Simulation summary

formula	case	method	remark	overall barrier to travel 10 Å from the most stable position [eV]
an extra K atom in organosilicate glass (SiCOH) with two methyl groups to three Si	charge +1, mean over cells	DD-PBE0 on r2SCAN geometries	not checked against measurements; the glass is a bond-switching model	0.85
added magnesium atom in densified amorphous SiO$_2$	charge +2, mean over cells	DD-PBE0 on r2SCAN geometries	not checked against measurements; the glass is a bond-switching model	1.30
Co_i in amorphous GeSe$_2$	charge +1, mean over cells	HSE06 on r2SCAN geometries	not checked against measurements; a learned potential made the glass; the guest binds to a flaw of the glass in some cells	0.96
an extra Ge atom in amorphous InGaZnO4	charge +4, mean over cells	r²SCAN	not checked against measurements; a learned potential made the glass; a saddle is unconfirmed; charge or spin leaves the guest in some cells; a lower path may be missing	5.25